At the r²SCAN level, W3FeB3 (Cmcm) shows a 5d orbital population per W atom (occupied states) of 4.9, a W 5d-band center vs. E_F (occupied states) of -4.12 eV, a 3d orbital population per Fe atom (occupied states) of 6.8, a Fe 3d-band center vs. E_F (occupied states) of -2.87 eV, a 2p orbital population per B atom (occupied states) of 2.6 and a B 2p-band center vs. E_F (occupied states) of -5.62 eV.
According to r²SCAN, CuSnP (P-6m2) has a 3d orbital population per Cu atom (occupied states) of 9.7, a Cu 3d-band center vs. E_F (occupied states) of -3.54 eV, a 5s orbital population per Sn atom (occupied states) of 1.9, a Sn 5s-band center vs. E_F (occupied states) of -6.11 eV, a 5p orbital population per Sn atom (occupied states) of 2.0 and a 3p orbital population per P atom (occupied states) of 3.9.
At the r²SCAN level, Cu6FeSnS8 (F-43m) shows a 5p orbital population per Sn atom (occupied states) of 2.0, a 3p orbital population per S atom (occupied states) of 4.8 and a S 3p-band center vs. E_F (occupied states) of -3.71 eV.
According to r²SCAN, AgAuNb2S4 (P-3m1) has a 4d orbital population per Ag atom (occupied states) of 9.8, an Ag 4d-band center vs. E_F (occupied states) of -4.84 eV, a 5d orbital population per Au atom (occupied states) of 9.6, an Au 5d-band center vs. E_F (occupied states) of -4.00 eV, a 4d orbital population per Nb atom (occupied states) of 4.2 and a Nb 4d-band center vs. E_F (occupied states) of -3.21 eV.
According to r²SCAN, NiCuIn3 (Imma) has a 5p orbital population per In atom (occupied states) of 2.2 and an In 5p-band center vs. E_F (occupied states) of -3.77 eV.
According to r²SCAN, Ba5Sb2O10 (Cmc21) has a 5p orbital population per Ba atom (occupied states) of 5.9, a barycentre of the filled part of the Ba 5p band referenced to the valence band edge E_v of -11.15 eV, a 5s orbital population per Sb atom (occupied states) of 0.7, a barycentre of the filled part of the Sb 5s band referenced to the valence band edge E_v of -7.71 eV, a 5p orbital population per Sb atom (occupied states) of 1.1 and a barycentre of the filled part of the Sb 5p band referenced to the valence band edge E_v of -4.44 eV.
According to r²SCAN, ScMgRuCu (F-43m) has a 3d orbital population per Sc atom (occupied states) of 1.9, a Sc 3d-band center vs. E_F (occupied states) of -2.11 eV, a 4d orbital population per Ru atom (occupied states) of 7.9, a Ru 4d-band center vs. E_F (occupied states) of -1.70 eV, a 3d orbital population per Cu atom (occupied states) of 9.7 and a Cu 3d-band center vs. E_F (occupied states) of -3.37 eV.
According to r2SCAN+rVV10, KUTaS6 (P312) has a 3p orbital population per K atom (occupied states) of 6.0, a barycentre of the filled part of the K 3p band referenced to the valence band edge E_v of -12.64 eV, a 6d orbital population per U atom (occupied states) of 2.9, a 5f orbital population per U atom (occupied states) of 2.8, a barycentre of the filled part of the U 5f band referenced to the valence band edge E_v of -1.09 eV and a 5d orbital population per Ta atom (occupied states) of 3.5.